DFT results

Within r²SCAN, La5IrSn2 (Pbam) is found to have an unscreened plasma energy of the conduction electrons of 1.79 eV, a minimum unscreened plasma energy over polarizations of 1.44 eV, a lowest volume plasmon energy E_p of 11.99 eV, a solar absorptance of an opaque sample of 50 %, a luminous transmittance of a 10 nm thick film of 32 % and a bandwidth of hyperbolic dispersion of 0.00 eV.
Y3PdAl3Ge2 (P-62m) was studied in r²SCAN, where its unscreened plasma energy of the conduction electrons equals 3.08 eV, its minimum unscreened plasma energy over polarizations equals 2.66 eV, its lowest volume plasmon energy E_p equals 15.01 eV, its solar absorptance of an opaque sample equals 48 %, its luminous transmittance of a 10 nm thick film equals 23 % and its bandwidth of hyperbolic dispersion equals 0.00 eV.